DFT results

Ir(MeCp)(chd) adsorbed on Ir(111) precovered with 5.6 NH per nm², 1.61 nm² cell, chd: 1,3-cyclohexadiene
functional: rev-vdW-DF2
remark: this method missed its lab check on clean surfaces; the layer has a lower arrangement that the search missed; the search may have missed a lower arrangement of the layer; it binds differently on the clean surface
change in adsorption energy relative to the clean surface (positive = weaker binding): 0.19 eV

Al(dmap)(CH3) adsorbed on Al-terminated θ-CuAl2(001) precovered with 10.9 O per nm², 1.83 nm² cell, dmap: 1-dimethylamino-2-propoxide
functional: optB88-vdW//rev-vdW-DF2
remark: the same calculation in rev-vdW-DF2 missed its lab check on clean surfaces; the surface itself rearranges; the layer rearranges into a lower form than its reference; the clean surface's cell may differ in width
change in adsorption energy relative to the clean surface (positive = weaker binding): -1.17 eV

atomic H adsorbed on Rh(111) precovered with 1.9 acac per nm², 1.57 nm² cell, acac: acetylacetonate
functional: optB88-vdW//rev-vdW-DF2
remark: the same calculation in rev-vdW-DF2 missed its lab check on clean surfaces; the clean surface's cell may differ in width
change in adsorption energy relative to the clean surface (positive = weaker binding): 0.10 eV

CH2CHCH adsorbed on Mo(110) precovered with 9.1 O per nm², 1.75 nm² cell
functional: optB88-vdW//rev-vdW-DF2
remark: the same calculation in rev-vdW-DF2 missed its lab check on clean surfaces; the clean surface's cell may differ in width
change in adsorption energy relative to the clean surface (positive = weaker binding): 1.09 eV